DFT results

Compound  Symmetry  System  Theory  Remark  Result
gas-phase ion-pair formation e⁻ + Zr(NH2)(NMe2) → Zr(NMe2)⁺ (rearranged) + NH2⁻ + e⁻  -  -  B2GP-PLYP-D3(BJ)//ωB97X-D3(BJ)  not checked against measurements; a ground state's spin is unsure  thermochemical threshold energy at 0 K 9.26 eV
gas-phase dissociative ionization e⁻ + GaMe2(SiCl3) → GaMe2⁺ + SiCl3 + 2 e⁻  -  -  PBE0-D3(BJ)//ωB97X-D3(BJ)  not checked against measurements  thermochemical threshold energy at 0 K 8.95 eV
wurtzite ZnO  P63mc  Cu on Zn's site next to interstitial H, charge +1, spin 1/2, about Cs symmetry, nucleus: Cu with 3 O at 1.84 to 1.90 Å and 1 H at 1.99 Å, part of the defect and with the most spin  HSE06  not checked against measurements; rough, as it's sensitive to the k-mesh  quadrupole coupling eQVzz/h of ⁶³Cu 31.9 MHz; field-gradient asymmetry η 0.87
CdTe  -  substitutional Zn impurity at the Cd site (Zn<sub>Cd</sub>), charge-neutral  HSE06 (partly with r2SCAN force constants) + T-matrix and Boltzmann transport  the same calculation in r2SCAN missed its lab check; a lower structure may have been missed; this charge state may not be the stable one  lattice thermal conductivity at 300 K (1e17 defects/cm³) 6.62 W/(m K); lattice thermal conductivity at 300 K (1e18 defects/cm³) 6.62 W/(m K); lattice thermal conductivity at 300 K (1e19 defects/cm³) 6.56 W/(m K); lattice thermal conductivity at 300 K (1e20 defects/cm³) 6.11 W/(m K); lattice thermal conductivity at 300 K (1e21 defects/cm³) 4.39 W/(m K)
CoCp2 adsorbed on α-quartz SiO2(0001) with 9.7 geminal silanols per nm²  -  molecularly adsorbed at 0.70 per nm²  ωB97M-V//r2SCAN+rVV10  the same calculation in r2SCAN+rVV10 missed its lab check  adsorption energy (negative if bound) -0.52 eV
gaseous OEt  -  name: ethoxyl radical  binary-encounter-Bethe (BEB) theory on Hartree-Fock orbitals with an ωB97M-V threshold  not checked against measurements; a structure keeps a stray imaginary mode  electron-impact ionization rate coefficient (Maxwellian electrons, kT = 2 eV) 6.3e-17 m³/s; electron-impact ionization rate coefficient (Maxwellian electrons, kT = 3 eV) 6.7e-16 m³/s; electron-impact ionization rate coefficient (Maxwellian electrons, kT = 5 eV) 5.6e-15 m³/s; electron-impact ionization rate coefficient (Maxwellian electrons, kT = 10 eV) 3.6e-14 m³/s
baddeleyite-type HfO<sub>2</sub>  -  substitutional S impurity at the O site (S<sub>O</sub>), charge +3, spin 1/2, on the O site with 3 Hf at a mean 2.08 Å, about C1 symmetry, nucleus: O with 3 Hf at 2.06 to 2.15 Å, 2.53 Å from the atom with the most spin  PBEsol on HSE06 geometries  this charge is never the stable one  isotropic ¹⁷O hyperfine coupling a -19.7 MHz; axial ¹⁷O hyperfine coupling b (A∥ = a + 2b) -14.8 MHz; quadrupole coupling eQVzz/h of ¹⁷O 1.25 MHz; net spin on the atom (in its Voronoi cell) 0.097 electrons
reaction I2* → 2 I* on Ru/Si-terminated CsCl-type RuSi(110)  -  -  harmonic transition-state theory on r2SCAN+rVV10//rev-vdW-DF2  the same calculation in rev-vdW-DF2 missed its lab check on barriers; no saddle, as the path falls straight to the products; a reactant or product has no intact minimum  log10 of the backward rate constant in s⁻¹ (300 °C, per site at unit coverages) 0.9
cubic RuAl  Pm-3m  self-supporting film (orientation (111), thickness 1.12 nm), 13-atomic-layer slab, Al termination on both surfaces, ordered N overlayer adsorbed on the upper one at a coverage of 6.5 atoms/nm²  PBEsol on rescaled r2SCAN geometries  this method missed its lab check on elements' work functions  work function (mean of the top and bottom faces) 4.45 eV
Al(CH<sub>3</sub>)<sub>3</sub>Cl* fragmentation step giving Al(CH<sub>3</sub>)<sub>2</sub>Cl* + CH<sub>3</sub>* on an W(110) slab  -  -  optB88-vdW//rev-vdW-DF2  this method puts whole depositions too far uphill; a bond is so stretched that an adsorbate may be little more than its pieces  reaction energy (each species adsorbed separately) -0.28 eV
wurtzite GaN co-doped with Zn (4.17% of cation sites) and Si (4.17% of cation sites)  -  σ = 0, single SQS configuration, Ga<sub>44</sub>Zn<sub>2</sub>Si<sub>2</sub>N<sub>48</sub>  LDA  the same calculation in r2SCAN+rVV10 missed its lab check  optical permittivity perpendicular to c 5.62; optical permittivity along c 5.81
anatase TiO<sub>2</sub> supercell of 12 formula units with 1 Ti replaced by Sr and 1 O vacancy  -  lowest in energy of the arrangements tried, relaxed to σ<sub>ij</sub> = 0, P1 space group, ideal anatase frame with a ≤ b, one domain, fixed-strain response at 0 K  r2SCAN+rVV10 with PBEsol's Born charges and ε∞  this method missed its lab check; the anatase cell is partly reconstructed  mean static permittivity 35.4; static permittivity along a 36.7; static permittivity along b 43.0; static permittivity along c 26.3
dissociation of adsorbed MoO<sub>2</sub> into adsorbed MoO and O on Mo/N-terminated β-Mo<sub>2</sub>N(001)  -  -  optB88-vdW//rev-vdW-DF2  this method puts whole depositions too far uphill  reaction energy (each species adsorbed separately) 1.48 eV
cubic CoSi<sub>2</sub>  Fm-3m  vacancies created by randomly removing Si atoms, Si-site fraction 18%, overall site fraction 12.1/100, no phonons, direction-averaged  PBEsol + Kubo-Greenwood  not checked against measurements; the lattice partly rebuilt itself on relaxing; a cell changed shape, which a film might not allow; not fully relaxed  residual resistivity 267 μΩ cm; residual resistivity per defect concentration 22 μΩ cm per % of sites
aqueous-phase scission of the silicon–oxygen bond in SiF<sub>3</sub>-OSiH<sub>3</sub> (a molecular model for SiO<sub>2</sub>) by the H<sub>2</sub>PO<sub>4</sub>⁻ ion  -  extra explicit waters: 3, etchant: 1 M, mechanism: associative  LC-ωPBE-D3(BJ)/SMD//B3LYP-D4  this method missed its lab check; no saddle was found, so a constrained structure stands in for it  Gibbs energy of the first transition state relative to the separated reactants (Si-O forms, 25 °C) 24.6 kJ/mol
short-circuited SrIrO<sub>3</sub>/PbZr<sub>0.5</sub>Ti<sub>0.5</sub>O<sub>3</sub>/SrIrO<sub>3</sub> (001) capacitor with a tetragonal P4mm film and IrO<sub>2</sub>-terminated electrodes  -  17 cation planes thick, ending in PbO, ordered alloy, cubic perovskite SrIrO3 strained to fit the film, abrupt single-domain model  r2SCAN+rVV10  the same calculation in HSE06 missed its lab check; sensitive to spin  electron barrier (interface that the polarization points away from) 2.02 eV; electron barrier (interface that the polarization points toward) 0.81 eV; hole barrier (interface that the polarization points away from) 0.80 eV; hole barrier (interface that the polarization points toward) 2.01 eV
In-Ga-Zn oxide (amorphous, 1:2:1 metal atomic ratio)  -  O atom (neighbours Ga at 1.88 Å (which has 4 O), Zn at 2.03 Å (4 O), Zn at 2.05 Å (4 O); 3.58 Å from the defect) at an O vacancy (charge +2; the missing O was bonded to 1 In and 2 Ga; nearest metals In at 1.8 Å, Ga at 2.1 Å, Ga at 2.9 Å, Zn at 3.2 Å and Ga at 3.3 Å)  LAK on r2SCAN geometries  such values missed their lab check; a learned potential made the glass  quadrupole coupling C_Q of ¹⁷O -2.40 MHz; field-gradient asymmetry η 0.73
gas-phase reaction RuO2 → RuO + O  -  -  a collision-limit estimate on CCSD(T)//PBE0-D3(BJ) with Lindemann falloff  not checked against measurements; a large T1 diagnostic; spin-orbit coupling is treated only roughly; the products need a change of spin  log10 of an upper bound on the rate constant in s⁻¹ (300 °C, in 100 Pa of N2) -38.4
amorphous InGaZnO4 of low density (4.75 g/cm³)  -  O atom (bonded to 1 In and 2 Ga at 1.81 to 2.07 Å), defect-free, quenched sample 4  r2SCAN  such values missed their lab check; a learned potential made the glass  quadrupole coupling C_Q of ¹⁷O 6.03 MHz; field-gradient asymmetry η 0.05
TiC  Fm-3m  dissolved Mn, rich limits set by the pure elements or spontaneous vacancies, ignoring other compounds  optB86b-vdW on r2SCAN geometries  not checked against measurements  equilibrium activation energy of diffusion as an interstitial, from its most stable site (Ti-rich) 5.08 eV; equilibrium activation energy of diffusion as an interstitial, from its most stable site (C-rich) 5.94 eV
Ru(0001)-p(2×2)-O (θ = 1/4, hcp sites)  -  O atom (bonded to 3 Ru of the surface) of reacted N2O (split into N2 (on Ru) and O (on Ru)), surface coverage 0.99 nm⁻²  r2SCAN on r2SCAN+rVV10 geometries  other products may be lower  Bader charge of O (ground state) -0.80 e; Bader charge of O (with the core hole, counting its charge) -0.62 e; adsorbate's gain of Bader electrons with the core hole (which overstates the charge transfer) 0.83
hydroxylated monoclinic ZrO2(-111), with 4.5 bridging OH per nm²  -  reaction O-H* + Ru(tmm)(CO)3 → O-Ru(CO)3(tmm·H)* (Ru(tmm)(CO)3 = tricarbonyl(trimethylenemethane)ruthenium) at a full inhibitor layer of trimethoxy(propyl)silane (bound by Si(nPr)(OMe)3 + H* → SiC5H13O2* + CH4O; 2.3 per nm²), less one molecule per cell,, 1.33 nm² cell  rev-vdW-DF2//r2SCAN+rVV10  not checked against measurements  reaction energy (from the separated reactants to the adsorbed products) -0.08 eV
Ruddlesden-Popper phase Ba<sub>3</sub>Zr<sub>2</sub>O<sub>7</sub>  -  single-domain (001) film, 0% epitaxial strain, I4/mmm phase, parent Ruddlesden-Popper axes a ≤ b, T = 0 K, fixed strain  r2SCAN+rVV10 with PBEsol's Born charges and ε∞  not checked against measurements; functionals give different space groups  lowest principal static permittivity 23.8; middle principal static permittivity 42.3; highest principal static permittivity 42.5
cubic IrAl  Pm-3m  isolated [111] wire in vacuum, 0.44 nm in diameter,, wire stoichiometry Al<sub>3</sub>Ir<sub>3</sub>, 6 atoms in the 1D unit cell, temperature 300 K, axial current flow  r2SCAN  not checked against measurements; magnetic here, unlike the bulk, perhaps spuriously  ballistic conductance 2.03 G₀; ballistic conductance per cross-sectional area 1.01 ×10¹⁵ S/m²; ratio to the bulk's ballistic conductance per area 3.29; ratio to the bulk's conductivity (at the same constant relaxation time) 2.46; share of the ballistic conductance in the majority spin channel 49 %